Simulation summary

Formula	Space group	Functional	Hole Fröhlich mass [m₀]	Frohlich mass (electron) [m₀]
Ho(OH)2Cl	P21/m	DFT-r2SCAN	1.7	0.99
Ti₃O₃N₂	Cmcm, #63	DFT-r2SCAN	0.97	1.4
Ga₇AlP₈	F4̄3m, #216	DFT-r2SCAN	0.48	0.39
alpha-cadmium diphosphide	-	DFT-r2SCAN	0.62	0.53
luzonite-type InGa₃As₄	-	DFT-r2SCAN	0.40	0.042
PbFCl-type yttrium fluorosulfide	-	DFT-r2SCAN	0.80	0.43
tetragonal yttrium oxyfluoride	-	DFT-r2SCAN	2.5	0.55
arsenopyrite-type RhP2	P21/c	DFT-r2SCAN	0.41	1.8
SrZrO3	Pnma	DFT-r2SCAN	6.9	0.80
magnesium tetraboride	Pnma, #62	DFT-r2SCAN	0.33	0.69
InGa7N8	Cm	DFT-r2SCAN	1.4	0.17
cristobalite-like germanium diselenide	I4̄2d, #122	DFT-r2SCAN	0.53	0.72